Calculated properties

We ran DFT-r2SCAN on MoFe3 in Pm-3n and found that its heat of formation is 0.16 eV per atom.
When Mg6AgAu in P-6m2 is calculated with DFT-r2SCAN, the imaginary part of the interband dielectric function at 3 eV is 7.8 and the imaginary part of the interband dielectric function at 5 eV is 1.6.
When TiVGeC in P-3m1 is calculated with DFT-r2SCAN, the imaginary part of the interband dielectric function at 0.5 eV is 51, the imaginary part of the interband dielectric function at 0.75 eV is 43, the imaginary part of the interband dielectric function at 1 eV is 39, the imaginary part of the interband dielectric function at 1.25 eV is 26, the imaginary part of the interband dielectric function at 1.5 eV is 24 and the imaginary part of the interband dielectric function at 2 eV is 17.
When CaNiSi in P4/nmm is calculated with DFT-HSE06, the calculated VBM–CBM gap is 0.00 eV.